DFT results

At the DFT-HSE06 level, monoclinic Ag<sub>3</sub>ReI<sub>2</sub>Br<sub>6</sub> (C2/m, No. 12) shows a calculated electronic band gap of 0.00 eV.
According to DFT-r2SCAN, tetragonal LaRuGeF (P4/nmm, No. 129) has an average La Bader charge of 1.90 e, an average Ru Bader charge of -0.64 e, an average Ge Bader charge of -0.40 e and an average F Bader charge of -0.86 e.